Calculated properties

LiMn3O6 (space group Cm, no. 8); r2SCAN+U; largest atom-resolved magnetic moment 3.29 μB; volume magnetization μ0M 1.21 T; FM stabilisation energy against the most favourable competing order 2 meV per magnetic atom
La2Co3I (space group P-3m1, no. 164); r²SCAN (remark: the magnetic order is undecided); largest atom-resolved magnetic moment 2.00 μB; volume magnetization μ0M 0.00 T; magnitude of the spin polarization at the Fermi level 0.0 %; FM stabilisation energy against the most favourable competing order -1 meV per magnetic atom
RbCr3O8 (space group C2/m, no. 12); r2SCAN+rVV10; largest atom-resolved magnetic moment 2.21 μB; volume magnetization μ0M 0.00 T; FM stabilisation energy against the most favourable competing order -11 meV per magnetic atom
Ba2FeSbO6 (space group P4/mmm, no. 123); HSE06; largest atom-resolved magnetic moment 4.01 μB; volume magnetization μ0M 0.00 T; FM stabilisation energy against the most favourable competing order -110 meV per magnetic atom
KMn4AsSe3 (space group Pmc21); r²SCAN; largest atom-resolved magnetic moment 4.21 μB; volume magnetization μ0M 0.00 T; FM stabilisation energy against the most favourable competing order -209 meV per magnetic atom
CrReO4F2 (space group P1, no. 1); r2SCAN+U; largest atom-resolved magnetic moment 2.31 μB; volume magnetization μ0M 0.00 T; FM stabilisation energy against the most favourable competing order -15 meV per magnetic atom
Cs2CoF6 (space group Fm-3m); r2SCAN+U (remark: the magnetic order is undecided); largest atom-resolved magnetic moment 0.91 μB; volume magnetization μ0M 0.07 T; FM stabilisation energy against the most favourable competing order 0.0 meV per magnetic atom
Sr2MnUO6 (space group P21/c); r2SCAN+U; largest atom-resolved magnetic moment 4.20 μB; volume magnetization μ0M 0.41 T; FM stabilisation energy against the most favourable competing order 1 meV per magnetic atom